Relaxed structures from a DFT study of these cases:
- tricarbonyl(trimethylenemethane)ruthenium adsorbed on a full inhibitor layer of butanal (bound by butanal → C4H7O* + ½ H2; 5.4 per nm²) on bare Pt(111)
- the reaction Ru(tmm)(CO)3 → C7H5O3Ru* + H* (by C-H scission; Ru(tmm)(CO)3 = tricarbonyl(trimethylenemethane)ruthenium) at a full inhibitor layer of butanal (bound by butanal → C4H7O* + ½ H2; 5.4 per nm²) on bare Pt(111)
- the reaction [C4H7O]* + Ru(tmm)(CO)3 → [C4H7O]Ru(tmm)(CO)2* + CO (Ru(tmm)(CO)3 = tricarbonyl(trimethylenemethane)ruthenium) at a full inhibitor layer of butanal (bound by butanal → C4H7O* + ½ H2; 5.4 per nm²) on bare Pt(111)
- tricarbonyl(trimethylenemethane)ruthenium adsorbed on a full inhibitor layer of butanal (bound by butanal → C4H7O* + ½ H2; 5.4 per nm²), less one molecule per cell, on bare Pt(111)
- the reaction Ru(tmm)(CO)3 → C7H5O3Ru* + H* (by C-H scission; Ru(tmm)(CO)3 = tricarbonyl(trimethylenemethane)ruthenium) at a full inhibitor layer of butanal (bound by butanal → C4H7O* + ½ H2; 5.4 per nm²), less one molecule per cell, on bare Pt(111)
- the reaction Ru(tmm)(CO)3 → Ru(tmm)(CO)2* + CO* (Ru(tmm)(CO)3 = tricarbonyl(trimethylenemethane)ruthenium) at a full inhibitor layer of butanal (bound by butanal → C4H7O* + ½ H2; 5.4 per nm²), less one molecule per cell, on bare Pt(111)
- the reaction [C4H7O]* + Ru(tmm)(CO)3 → [C4H7O]Ru(tmm)(CO)2* + CO (Ru(tmm)(CO)3 = tricarbonyl(trimethylenemethane)ruthenium) at a full inhibitor layer of butanal (bound by butanal → C4H7O* + ½ H2; 5.4 per nm²), less one molecule per cell, on bare Pt(111)

They can include metastable forms and reference structures, such as a clean host or a free molecule. Learned potentials proposed many of the starting structures, and made any amorphous part.

A slab (C39H62O11Pt100Ru), relaxed in r2SCAN+rVV10 with the first 50 atoms held:
213
Lattice="13.878 0 0 -6.939 12.0187 0 0 0 30" pbc="T T F"
Pt 0 1.602 6
Pt 2.776 1.602 6
Pt 5.551 1.602 6
Pt 8.327 1.602 6
Pt 11.102 1.602 6
Pt -1.388 4.006 6
Pt 1.388 4.006 6
Pt 4.163 4.006 6
Pt 6.939 4.006 6
Pt 9.715 4.006 6
Pt -2.776 6.41 6
Pt 0 6.41 6
Pt 2.776 6.41 6
Pt 5.551 6.41 6
Pt 8.327 6.41 6
Pt -4.163 8.814 6
Pt -1.388 8.814 6
Pt 1.388 8.814 6
Pt 4.163 8.814 6
Pt 6.939 8.814 6
Pt -5.551 11.217 6
Pt -2.776 11.217 6
Pt 0 11.217 6
Pt 2.776 11.217 6
Pt 5.551 11.217 6
Pt 1.388 0.801 8.266
Pt 4.163 0.801 8.266
Pt 6.939 0.801 8.266
Pt 9.715 0.801 8.266
Pt 12.49 0.801 8.266
Pt 0 3.205 8.266
Pt 2.776 3.205 8.266
Pt 5.551 3.205 8.266
Pt 8.327 3.205 8.266
Pt 11.102 3.205 8.266
Pt -1.388 5.609 8.266
Pt 1.388 5.609 8.266
Pt 4.163 5.609 8.266
Pt 6.939 5.609 8.266
Pt 9.715 5.609 8.266
Pt -2.776 8.012 8.266
Pt 0 8.012 8.266
Pt 2.776 8.012 8.266
Pt 5.551 8.012 8.266
Pt 8.327 8.012 8.266
Pt -4.163 10.416 8.266
Pt -1.388 10.416 8.266
Pt 1.388 10.416 8.266
Pt 4.163 10.416 8.266
Pt 6.939 10.416 8.266
Pt 11.158 0.004 10.512
Pt -1.356 2.388 10.507
Pt 1.419 2.411 10.536
Pt 4.242 2.38 10.524
Pt 6.979 2.379 10.504
Pt -2.749 4.789 10.5
Pt 5.597 4.815 10.508
Pt 8.393 4.773 10.514
Pt -4.149 7.242 10.483
Pt -1.351 7.198 10.499
Pt 1.435 7.184 10.529
Pt 6.942 7.195 10.507
Pt 0.048 9.57 10.53
Pt 2.817 9.588 10.503
Pt 5.556 9.58 10.505
Pt -6.864 11.99 10.549
Pt -4.123 11.991 10.509
Pt 1.429 12.015 10.5
Pt 9.755 2.379 10.608
Pt 0.049 4.798 10.603
Pt 2.798 4.792 10.552
Pt 4.197 7.177 10.565
Pt -5.497 9.624 10.583
Pt -2.721 9.591 10.607
Pt -1.363 11.993 10.569
Pt 2.895 1.611 12.728
Pt -2.734 6.396 12.711
Pt 8.346 6.38 12.717
Pt 0.091 1.581 12.803
Pt 8.474 1.638 12.833
Pt -1.33 3.986 12.807
Pt 4.252 3.985 12.751
Pt 7.012 4.014 12.751
Pt 0.044 6.335 12.829
Pt 6.987 8.794 12.765
Pt 5.637 11.127 12.76
Pt -2.651 11.186 12.843
Pt 0.134 11.163 12.757
Pt 2.869 11.202 12.755
Pt 11.22 1.527 12.915
Pt 2.843 6.345 12.889
Pt -1.267 8.782 12.925
Pt 1.503 8.823 12.871
Pt 4.257 8.795 12.941
Pt 5.691 1.59 12.968
Pt 9.785 4.029 12.976
Pt 5.628 6.364 13.012
Pt -4.127 8.723 12.981
Pt -5.427 11.214 13.001
Pt 1.49 3.955 13.052
C 2.827 7.915 14.173
C -0.882 8.184 14.738
C -4.624 11.581 14.746
C 11.83 1.385 14.76
C 6.48 1.514 14.755
C 10.339 4.217 14.848
C -4.105 8.038 14.832
O 7.717 1.603 14.854
O -0.325 7.088 14.886
O -3.392 11.408 14.871
O -0.848 1.513 14.989
C 1.725 3.67 14.998
C 5.727 6.424 14.988
O -2.345 4.173 15.103
O -3.427 7.054 15.092
H 4.761 4.502 15.165
O 2.667 3.044 15.426
O 2.773 7.809 15.389
H 0.126 5.036 15.458
O 6.357 7.292 15.534
H 8.038 9.062 15.506
H 1.051 0.948 15.63
H 8.657 5.213 15.64
H 10.48 0.11 15.68
H 9.986 1.759 15.727
H -2.208 9.491 15.74
C 4.959 5.385 15.781
C 1.533 0.018 15.932
H 5.321 0.262 15.917
C 10.861 1.12 15.869
H 4.772 1.904 15.933
H 8.682 3.496 15.934
C 0.646 4.196 15.911
C 9.315 4.392 15.946
C -4.881 8.742 15.919
C -1.254 8.999 15.936
C 5.679 1.296 16
H -0.087 3.381 15.953
H 3.983 5.85 15.974
H -0.527 9.816 15.968
O 5.698 10.364 15.951
H -4.314 9.65 16.141
H -6.235 11.341 16.074
O 1.161 11.158 16.158
C 4.723 9.869 16.321
C 1.95 10.38 16.484
H 6.574 4.458 16.823
H 8.257 7.027 16.949
H 3.062 1.029 17.033
C 5.67 5.019 17.077
H -1.938 7.348 17.103
Ru 3.191 9.136 17.111
C 2.325 0.245 17.211
H 7.419 0.995 17.216
H 1.781 5.433 17.238
C 8.811 7.933 17.193
C -1.254 8.192 17.225
C 11.453 1.249 17.265
C 6.454 1.49 17.302
H 12.013 2.188 17.33
C 1.153 4.538 17.308
C 9.958 4.626 17.31
H 10.52 5.562 17.267
H 12.18 0.45 17.426
H 6.664 2.549 17.449
H -0.259 7.768 17.367
H 4.375 3.332 17.498
H 10.699 3.846 17.485
H -4.05 11.366 17.487
H 6.009 5.931 17.572
H -4.095 7.625 17.585
H 1.794 3.732 17.672
H 7.1 9.087 17.838
H -0.702 5.51 17.872
C 4.786 4.204 18.007
H 0.826 1.549 18.069
H 9.789 0.28 18.238
H 9.664 2.033 18.204
C 8.054 8.737 18.239
C 1.392 0.654 18.342
C 10.361 1.203 18.323
C -0.006 4.769 18.267
H 4.052 6.683 18.253
H -2.628 9.494 18.293
H -0.568 3.843 18.422
H 3.933 4.785 18.361
H 8.267 5.493 18.38
C -1.646 9.031 18.429
H -1.447 11.887 18.359
C 5.699 0.931 18.499
H 8.363 3.741 18.496
C 8.96 4.656 18.46
H 1.651 7.145 18.5
C 4.268 7.715 18.485
H -5.253 9.614 18.555
H -0.925 9.834 18.598
H -6.271 11.883 18.562
H 4.742 1.431 18.652
H 5.304 7.965 18.67
C 1.905 8.178 18.709
H 5.341 3.864 18.884
H 7.852 8.136 19.129
C 3.242 8.495 19.08
H 1.102 8.803 19.08
C 3.517 9.907 19.108
H 0.343 5.113 19.243
H 1.944 0.87 19.259
H 10.777 1.253 19.331
H -1.688 8.425 19.337
H 4.532 10.239 19.3
H 6.282 1.042 19.416
H 9.482 4.745 19.416
H 2.74 10.567 19.475

A slab (C32H56O8Pt100), relaxed in r2SCAN+rVV10 with the first 50 atoms held:
196
Lattice="13.878 0 0 -6.939 12.0187 0 0 0 27.5" pbc="T T F"
Pt 0 1.602 6
Pt 2.776 1.602 6
Pt 5.551 1.602 6
Pt 8.327 1.602 6
Pt 11.102 1.602 6
Pt -1.388 4.006 6
Pt 1.388 4.006 6
Pt 4.163 4.006 6
Pt 6.939 4.006 6
Pt 9.715 4.006 6
Pt -2.776 6.41 6
Pt 0 6.41 6
Pt 2.776 6.41 6
Pt 5.551 6.41 6
Pt 8.327 6.41 6
Pt -4.163 8.814 6
Pt -1.388 8.814 6
Pt 1.388 8.814 6
Pt 4.163 8.814 6
Pt 6.939 8.814 6
Pt -5.551 11.217 6
Pt -2.776 11.217 6
Pt 0 11.217 6
Pt 2.776 11.217 6
Pt 5.551 11.217 6
Pt 1.388 0.801 8.266
Pt 4.163 0.801 8.266
Pt 6.939 0.801 8.266
Pt 9.715 0.801 8.266
Pt 12.49 0.801 8.266
Pt 0 3.205 8.266
Pt 2.776 3.205 8.266
Pt 5.551 3.205 8.266
Pt 8.327 3.205 8.266
Pt 11.102 3.205 8.266
Pt -1.388 5.609 8.266
Pt 1.388 5.609 8.266
Pt 4.163 5.609 8.266
Pt 6.939 5.609 8.266
Pt 9.715 5.609 8.266
Pt -2.776 8.012 8.266
Pt 0 8.012 8.266
Pt 2.776 8.012 8.266
Pt 5.551 8.012 8.266
Pt 8.327 8.012 8.266
Pt -4.163 10.416 8.266
Pt -1.388 10.416 8.266
Pt 1.388 10.416 8.266
Pt 4.163 10.416 8.266
Pt 6.939 10.416 8.266
Pt 8.36 0.001 10.489
Pt 11.167 0.02 10.522
Pt 1.417 2.418 10.515
Pt 4.242 2.386 10.531
Pt 6.984 2.389 10.513
Pt -2.743 4.794 10.513
Pt 2.788 4.764 10.539
Pt 5.595 4.816 10.523
Pt 8.396 4.764 10.521
Pt -4.143 7.224 10.491
Pt -1.35 7.191 10.511
Pt 1.422 7.167 10.499
Pt 4.204 7.173 10.528
Pt 6.952 7.196 10.504
Pt 0.017 9.585 10.498
Pt 2.819 9.6 10.452
Pt 5.6 9.611 10.484
Pt -6.865 12.001 10.529
Pt -4.125 11.995 10.506
Pt -1.38 2.398 10.569
Pt 9.759 2.369 10.631
Pt 0.027 4.78 10.642
Pt -5.478 9.614 10.587
Pt -2.728 9.586 10.617
Pt -1.378 12.009 10.564
Pt 2.865 1.614 12.723
Pt -2.706 6.392 12.735
Pt 8.344 6.368 12.726
Pt 1.532 8.796 12.733
Pt 0.117 11.162 12.735
Pt 2.859 11.154 12.715
Pt 0.072 1.568 12.763
Pt 8.448 1.601 12.845
Pt 4.244 4.005 12.776
Pt 6.994 4.026 12.773
Pt 0.097 6.346 12.85
Pt 2.851 6.394 12.786
Pt 4.239 8.802 12.756
Pt 7.007 8.798 12.772
Pt 5.652 11.154 12.782
Pt 5.657 1.601 12.949
Pt -1.324 3.975 12.888
Pt 9.78 3.992 12.944
Pt -1.246 8.794 12.917
Pt -2.679 11.194 12.854
Pt 5.596 6.418 12.992
Pt -4.099 8.712 12.988
Pt -5.448 11.207 12.951
Pt 11.202 1.459 13.091
Pt 1.493 3.954 13.069
C -0.717 8.289 14.719
C 6.388 1.528 14.754
C 10.44 4.105 14.769
C -3.975 7.987 14.809
C -4.809 11.545 14.758
O 7.624 1.506 14.896
O -2.219 4.177 14.941
C 5.658 6.775 14.928
O -0.18 7.188 14.904
C 11.366 1.068 15.038
C 1.768 3.759 15.018
O -3.271 6.998 15.015
O -3.601 11.414 14.996
H 2.67 11.81 14.997
H 4.59 4.943 15.308
H 0.57 0.761 15.433
O 6.267 7.722 15.37
H 4.87 10.493 15.381
O 2.804 3.323 15.463
H 0.078 4.984 15.486
H 8.234 9.046 15.559
C 10.405 0.081 15.692
O 12.235 1.575 15.702
H 2.683 9.408 15.703
H -1.875 9.767 15.707
H 8.772 4.891 15.763
C 4.882 5.849 15.84
H -0.148 9.954 15.832
C -5.767 11.958 15.839
H 4.927 0.542 15.861
H 4.757 2.258 15.869
H 8.926 3.16 15.865
H -0.076 3.301 15.886
C 0.623 4.147 15.919
C 9.502 4.092 15.939
C -0.953 9.206 15.887
C 5.507 1.466 15.962
C -4.712 8.637 15.952
H 7.391 11.138 15.961
H 3.953 6.392 16.066
C 4.216 10.857 16.185
H -4.098 9.49 16.262
H 9.937 0.61 16.532
C 3.255 9.744 16.576
H 6.509 4.89 16.846
H 8.353 6.839 16.783
H 2.489 1.182 16.978
H 3.804 8.883 16.967
H 4.864 11.139 17.021
C 5.654 5.522 17.116
C 8.897 7.718 17.136
C 1.825 0.331 17.157
H -1.675 7.657 17.173
C -0.962 8.486 17.23
H 7.058 0.778 17.283
C 6.244 1.51 17.296
C 10.2 4.226 17.285
C 1.068 4.452 17.344
H 10.768 5.16 17.293
H 1.74 5.318 17.327
H 2.546 10.071 17.343
H 6.715 2.49 17.419
H 10.934 3.421 17.38
H 0.019 8.037 17.406
H 6.062 6.441 17.542
H -4.479 11.532 17.516
H -4.035 7.362 17.554
H 1.654 3.616 17.735
H 4.26 3.962 17.67
H 0.12 1.48 17.839
H -0.73 5.549 17.844
H 7.127 8.778 17.781
C 4.774 4.808 18.13
C 0.776 0.685 18.201
C -0.125 4.733 18.244
C 8.079 8.441 18.197
H -2.329 9.852 18.209
H -0.77 3.855 18.319
H 4.865 0.228 18.367
C 9.217 4.187 18.445
H 8.48 4.991 18.371
C -1.334 9.426 18.365
H -0.627 10.257 18.439
H -6.794 11.84 18.43
C 5.304 1.223 18.46
H 4.483 1.941 18.495
H 8.672 3.239 18.469
H 4.007 5.481 18.519
H -5.268 9.318 18.578
H 5.359 4.438 18.975
H 7.864 7.788 19.046
H 1.239 1.019 19.132
H 0.192 5.006 19.253
H -1.341 8.906 19.325
H 5.831 1.271 19.415
H 9.733 4.296 19.401

A slab (C39H62O11Pt100Ru), relaxed in r2SCAN+rVV10 with the first 50 atoms held:
213
Lattice="13.878 0 0 -6.939 12.0187 0 0 0 30" pbc="T T F"
Pt 0 1.602 6
Pt 2.776 1.602 6
Pt 5.551 1.602 6
Pt 8.327 1.602 6
Pt 11.102 1.602 6
Pt -1.388 4.006 6
Pt 1.388 4.006 6
Pt 4.163 4.006 6
Pt 6.939 4.006 6
Pt 9.715 4.006 6
Pt -2.776 6.41 6
Pt 0 6.41 6
Pt 2.776 6.41 6
Pt 5.551 6.41 6
Pt 8.327 6.41 6
Pt -4.163 8.814 6
Pt -1.388 8.814 6
Pt 1.388 8.814 6
Pt 4.163 8.814 6
Pt 6.939 8.814 6
Pt -5.551 11.217 6
Pt -2.776 11.217 6
Pt 0 11.217 6
Pt 2.776 11.217 6
Pt 5.551 11.217 6
Pt 1.388 0.801 8.266
Pt 4.163 0.801 8.266
Pt 6.939 0.801 8.266
Pt 9.715 0.801 8.266
Pt 12.49 0.801 8.266
Pt 0 3.205 8.266
Pt 2.776 3.205 8.266
Pt 5.551 3.205 8.266
Pt 8.327 3.205 8.266
Pt 11.102 3.205 8.266
Pt -1.388 5.609 8.266
Pt 1.388 5.609 8.266
Pt 4.163 5.609 8.266
Pt 6.939 5.609 8.266
Pt 9.715 5.609 8.266
Pt -2.776 8.012 8.266
Pt 0 8.012 8.266
Pt 2.776 8.012 8.266
Pt 5.551 8.012 8.266
Pt 8.327 8.012 8.266
Pt -4.163 10.416 8.266
Pt -1.388 10.416 8.266
Pt 1.388 10.416 8.266
Pt 4.163 10.416 8.266
Pt 6.939 10.416 8.266
Pt 2.788 0.006 10.5
Pt 5.571 0.007 10.531
Pt 8.388 0.007 10.485
Pt 1.425 2.423 10.514
Pt 4.237 2.401 10.526
Pt 6.979 2.394 10.523
Pt 12.502 2.363 10.511
Pt 11.107 4.748 10.491
Pt 0.048 4.788 10.506
Pt 2.802 4.819 10.532
Pt 5.593 4.836 10.53
Pt 8.382 4.768 10.525
Pt -4.149 7.213 10.491
Pt -1.345 7.195 10.467
Pt 1.452 7.239 10.543
Pt 6.949 7.179 10.527
Pt -5.483 9.622 10.54
Pt -2.74 9.614 10.5
Pt 0.053 9.585 10.534
Pt 5.572 9.606 10.514
Pt 11.168 -0.001 10.576
Pt 4.223 7.223 10.606
Pt 2.81 9.586 10.596
Pt -6.9 11.974 10.582
Pt 9.741 2.372 10.659
Pt 2.864 1.657 12.749
Pt -1.307 4.005 12.73
Pt -2.684 6.348 12.678
Pt 0.053 6.397 12.732
Pt 7.121 8.772 12.686
Pt 0.097 11.233 12.712
Pt 0.078 1.609 12.764
Pt 4.225 4.006 12.752
Pt 7.003 4.038 12.776
Pt 2.823 6.398 12.813
Pt 8.383 6.378 12.768
Pt -1.314 8.81 12.762
Pt -2.65 11.253 12.77
Pt 2.835 11.252 12.766
Pt 8.472 1.662 12.886
Pt -4.05 8.736 12.884
Pt 5.645 1.64 12.964
Pt 1.454 4.012 12.996
Pt 4.306 8.867 12.977
Pt 5.688 11.194 12.964
Pt -5.412 11.259 12.962
Pt 11.235 1.611 13.053
Pt 9.775 4.056 13.061
Pt 5.609 6.389 13.14
Pt 1.382 8.869 13.146
H 2.951 7.913 13.73
C 5.411 9.789 14.442
H 6.366 9.238 14.587
C -3.407 8.531 14.716
C 6.361 1.482 14.766
C -4.688 11.533 14.755
O 7.597 1.502 14.918
O -2.195 8.563 14.926
C 11.687 1.646 14.974
C 1.44 3.918 14.982
C 10.068 4.415 14.977
H 4.273 4.512 15.022
H -0.55 10.366 15.003
O -3.503 11.244 14.967
H -0.463 4.858 15.143
C 5.243 6.441 15.053
C 0.947 8.853 15.088
O -1.061 1.85 15.353
O 11.198 4.515 15.398
H 2.932 9.88 15.429
H 1.463 1.227 15.545
O 2.196 3.184 15.569
H 8.246 5.34 15.583
H 0.905 5.842 15.58
H 10.075 0.468 15.663
C 0.48 4.836 15.693
C 4.489 5.321 15.728
H 9.117 7.313 15.744
O 5.552 7.432 15.744
H 8.653 8.984 15.695
C 0.223 10.04 15.706
H 0.945 10.867 15.744
H -6.554 11.913 15.713
C 1.433 0.167 15.825
H 4.993 0.311 15.807
H 9.792 2.155 15.768
H 8.286 3.624 15.839
O 1.291 7.921 15.772
C 4.994 10.174 15.782
H 4.675 2.003 15.938
C 8.895 4.53 15.942
C -4.364 8.33 15.862
C 5.492 1.273 15.973
C 10.56 1.406 15.951
H 3.516 5.75 16.01
C 3.648 10.143 16.193
H 7.003 9.927 16.517
H 6.044 4.135 16.576
C 5.997 10.191 16.817
C 5.247 4.79 16.941
H -0.766 8.703 17.04
H 3.288 10.806 16.969
C -0.375 9.719 17.074
C 1.962 0.003 17.242
H 3.042 0.163 17.236
H 7.125 0.617 17.19
H -0.221 3.507 17.216
C 0.243 4.495 17.159
C -3.723 8.541 17.228
H -1.238 10.371 17.213
C 6.258 1.274 17.293
H -1.61 5.593 17.295
H -2.882 7.852 17.337
H -3.299 9.548 17.257
C 11.021 1.42 17.402
C 9.398 4.742 17.369
H 5.748 5.622 17.436
H 9.944 5.688 17.409
H 6.669 2.272 17.469
H 3.814 3.25 17.479
Ru 4.696 8.529 17.454
H 11.761 0.629 17.551
H 11.556 2.355 17.592
H 10.145 3.978 17.589
H -5.129 10.994 17.584
H 5.962 10.954 17.588
H 1.201 4.428 17.682
C -0.651 5.541 17.813
H -0.189 6.529 17.769
C 3.193 7.355 17.821
H 1.541 2.009 17.919
C 4.372 4.062 17.946
H 1.484 9.279 18.074
H 9.353 0.303 18.234
H 0.213 0.893 18.185
C 1.303 0.983 18.203
H 9.121 2.042 18.239
C 0.584 9.868 18.242
H 7.585 5.516 18.268
O 2.314 6.772 18.253
H 8.315 9.027 18.279
C 9.866 1.257 18.377
H 7.766 3.78 18.438
H 3.638 4.733 18.392
C 8.313 4.725 18.43
H 8.776 7.334 18.384
C -4.709 8.35 18.367
H 0.882 10.909 18.387
H -1.825 11.816 18.409
C 5.428 0.839 18.494
H 4.527 1.441 18.61
C 5.836 7.662 18.726
H 4.979 3.651 18.755
C 4.139 9.61 18.845
H -0.839 5.301 18.863
H 1.64 0.82 19.229
H 0.13 9.524 19.175
H -4.238 8.538 19.334
H 6.01 0.93 19.414
H 10.21 1.292 19.413
H 8.742 4.869 19.424
O 6.384 7.267 19.649
O 3.815 10.262 19.727

A slab (C39H62O11Pt100Ru), relaxed in r2SCAN+rVV10 with the first 50 atoms held:
213
Lattice="13.878 0 0 -6.939 12.0187 0 0 0 30" pbc="T T F"
Pt 0 1.602 6
Pt 2.776 1.602 6
Pt 5.551 1.602 6
Pt 8.327 1.602 6
Pt 11.102 1.602 6
Pt -1.388 4.006 6
Pt 1.388 4.006 6
Pt 4.163 4.006 6
Pt 6.939 4.006 6
Pt 9.715 4.006 6
Pt -2.776 6.41 6
Pt 0 6.41 6
Pt 2.776 6.41 6
Pt 5.551 6.41 6
Pt 8.327 6.41 6
Pt -4.163 8.814 6
Pt -1.388 8.814 6
Pt 1.388 8.814 6
Pt 4.163 8.814 6
Pt 6.939 8.814 6
Pt -5.551 11.217 6
Pt -2.776 11.217 6
Pt 0 11.217 6
Pt 2.776 11.217 6
Pt 5.551 11.217 6
Pt 1.388 0.801 8.266
Pt 4.163 0.801 8.266
Pt 6.939 0.801 8.266
Pt 9.715 0.801 8.266
Pt 12.49 0.801 8.266
Pt 0 3.205 8.266
Pt 2.776 3.205 8.266
Pt 5.551 3.205 8.266
Pt 8.327 3.205 8.266
Pt 11.102 3.205 8.266
Pt -1.388 5.609 8.266
Pt 1.388 5.609 8.266
Pt 4.163 5.609 8.266
Pt 6.939 5.609 8.266
Pt 9.715 5.609 8.266
Pt -2.776 8.012 8.266
Pt 0 8.012 8.266
Pt 2.776 8.012 8.266
Pt 5.551 8.012 8.266
Pt 8.327 8.012 8.266
Pt -4.163 10.416 8.266
Pt -1.388 10.416 8.266
Pt 1.388 10.416 8.266
Pt 4.163 10.416 8.266
Pt 6.939 10.416 8.266
Pt 2.788 0.009 10.498
Pt 5.574 0.008 10.531
Pt 8.391 0.013 10.486
Pt 1.428 2.427 10.513
Pt 4.24 2.403 10.526
Pt 6.982 2.393 10.522
Pt 12.501 2.362 10.502
Pt 0.058 4.795 10.503
Pt 2.802 4.823 10.536
Pt 5.589 4.84 10.524
Pt 8.383 4.769 10.517
Pt 11.118 4.757 10.484
Pt -4.134 7.208 10.502
Pt -1.348 7.191 10.485
Pt 1.458 7.245 10.538
Pt 6.945 7.188 10.514
Pt -5.482 9.624 10.533
Pt -2.737 9.617 10.5
Pt 0.053 9.586 10.536
Pt 5.569 9.616 10.514
Pt 11.166 0.008 10.584
Pt 4.222 7.231 10.607
Pt 2.808 9.596 10.6
Pt -6.902 11.977 10.58
Pt 9.746 2.381 10.675
Pt 2.868 1.662 12.748
Pt -1.276 3.992 12.708
Pt -2.627 6.342 12.722
Pt 0.093 6.405 12.735
Pt 8.358 6.397 12.74
Pt 7.117 8.79 12.681
Pt 0.104 11.244 12.715
Pt 0.085 1.615 12.758
Pt 4.224 4.01 12.754
Pt 6.993 4.039 12.762
Pt 2.834 6.407 12.823
Pt -1.307 8.828 12.769
Pt -2.649 11.265 12.767
Pt 2.837 11.268 12.775
Pt 8.476 1.675 12.902
Pt -4.048 8.746 12.867
Pt 5.647 1.646 12.969
Pt 1.468 4.014 13.011
Pt 9.775 4.072 13.033
Pt 4.308 8.884 12.977
Pt 5.683 11.215 12.972
Pt -5.419 11.269 12.955
Pt 11.239 1.633 13.081
Pt 5.606 6.398 13.115
Pt 1.388 8.881 13.151
H 2.966 7.919 13.74
C 5.412 9.808 14.445
H 6.372 9.262 14.587
C -3.429 8.588 14.709
C -4.697 11.565 14.744
C 6.358 1.494 14.773
C 9.909 4.879 14.813
O 7.595 1.514 14.927
O -2.221 8.619 14.926
C 11.679 1.704 15.001
C 1.411 3.929 14.997
H 4.339 4.481 15.029
O -3.08 5.7 15.033
C 5.263 6.435 15.028
H -0.537 10.387 15.006
O -3.509 11.284 14.957
H -0.592 4.634 15.137
C 0.926 8.844 15.088
O -1.08 1.951 15.392
H 2.926 9.895 15.412
H 1.444 1.253 15.548
H 0.644 5.813 15.487
O 2.205 3.262 15.615
H 10.013 0.56 15.653
H 8.41 3.633 15.74
C 0.355 4.77 15.674
C 4.588 5.286 15.729
O 5.531 7.447 15.707
H 8.972 7.463 15.679
H -5.192 9.174 15.701
C 0.223 10.041 15.713
H -6.566 11.928 15.706
C 1.419 0.19 15.818
H 4.96 0.346 15.803
H 9.834 2.26 15.848
H 8.124 5.351 15.763
O 1.229 7.889 15.758
C -4.406 8.426 15.842
C 4.987 10.172 15.79
H 0.959 10.854 15.763
C 8.905 4.59 15.914
C 5.49 1.288 15.981
C 10.556 1.452 15.98
H 4.695 2.044 15.965
H 3.63 5.683 16.09
C 3.637 10.141 16.188
H 6.133 4.013 16.471
H 6.989 9.904 16.536
C 5.981 10.164 16.833
C 5.445 4.757 16.881
H -0.815 8.717 17.024
H 3.274 10.789 16.975
C -0.396 9.722 17.072
C 1.952 0.013 17.234
H 3.03 0.181 17.227
H 7.093 0.545 17.188
C 0.185 4.504 17.163
H -1.671 5.607 17.235
C -3.761 8.513 17.217
H -1.243 10.396 17.209
C 6.261 1.244 17.297
H -0.231 3.501 17.293
C 9.525 4.703 17.306
H 6.074 5.564 17.262
H -2.952 7.779 17.272
H -3.292 9.494 17.323
C 11.04 1.359 17.422
H 10.322 3.961 17.398
H 10.018 5.673 17.39
Ru 4.67 8.492 17.426
H 11.761 0.542 17.499
H 6.723 2.218 17.476
H 3.915 3.427 17.646
H 5.942 10.907 17.622
H -5.132 10.998 17.563
H 11.605 2.261 17.671
H 1.161 4.507 17.654
H -0.265 6.542 17.731
C -0.728 5.554 17.781
C 3.156 7.32 17.763
H 1.522 2.009 17.933
C 4.626 4.167 18.017
H 1.44 9.222 18.088
H 9.346 0.242 18.197
H 0.2 0.881 18.19
C 1.289 0.978 18.206
O 2.279 6.732 18.19
H 8.647 7.298 18.233
H 7.946 3.619 18.346
C -4.763 8.278 18.333
H 8.315 9.023 18.324
C 0.554 9.834 18.252
C 9.901 1.159 18.407
H 9.187 1.98 18.353
C 8.525 4.538 18.44
H 0.878 10.864 18.413
H -1.894 11.841 18.408
C 5.41 0.847 18.496
H 4.049 4.938 18.528
H 7.813 5.361 18.469
H 4.539 1.492 18.61
C 5.791 7.557 18.663
H 5.271 3.693 18.759
H -0.947 5.332 18.829
C 4.113 9.54 18.845
H 1.629 0.805 19.23
H 0.081 9.491 19.176
H -4.287 8.318 19.315
H 5.993 0.908 19.418
H 10.267 1.093 19.433
H 9.037 4.513 19.405
O 6.335 7.094 19.555
O 3.79 10.168 19.746
